Simulation summary

compound	symmetry	method	G-modulus [GPa]	Young's modulus of elasticity [GPa]
cubic Zr₃GaC₄	Pm3̄m, No. 221	r2SCAN	130	323